ωB97X-D3(BJ) run on the transition state of the gas-phase protolysis AlH(CH3)(OH) + H2O → AlH(OH)2 + CH4, singlet path finished: breaking Al–C bond length = 2.11 Å, order of the breaking aluminum-carbon bond from Mayer analysis = 0.68, breaking H–O bond length = 1.19 Å, order of the breaking hydrogen-oxygen bond from Mayer analysis = 0.49, Al-O distance (forming bond) = 1.87 Å, MBO(Al···O) for the bond being formed = 0.67